First-principles data

According to BEEF-vdW (VASP, free layers: 2, layers: 6), O/Ir(111) at -2% strain has an adsorption energy ΔE_O at θ = 1/4 ML of -1.43 eV, an adsorption energy of oxygen on increasing the coverage from 1/4 to 1/2 ML of -1.11 eV, an oxygen adsorption energy for the coverage step from 1/2 to 1 ML of 0.0101 eV, a work function at 1/4 ML relative to the clean surface of 0.38 eV and a perpendicular O–substrate stretch at θ = 1/4 ML of 493 cm-1.
At the PET-MAD (a learned potential, free layers: 5, layers: 8) level, oxygen on a monolayer of Ir on Pd on Cu(111) at +5.2% strain shows an adsorption energy ΔE_O at θ = 1/4 ML of -3.54 eV, an adsorption energy of oxygen on increasing the coverage from 1/4 to 1/2 ML of -2.61 eV, an oxygen adsorption energy for the coverage step from 1/2 to 1 ML of -0.75 eV and a perpendicular O–substrate stretch at θ = 1/4 ML of 567 cm-1.